Computed values

Task: estimate the PBEsol result for the (10-10) surface of Ti6BP2 [P-62m] (22.6 Å film).
Answer: density of states within about 0.2 eV of the Fermi energy 0.686 states/eV per atom

Task: estimate the HISS result for neutral antisite Ti on the Ir sublattice (TiIr) in Ti2IrRh9 [#123] (48-atom supercell).
Answer: density of states within about 0.4 eV of the Fermi energy 0.477 states/eV per atom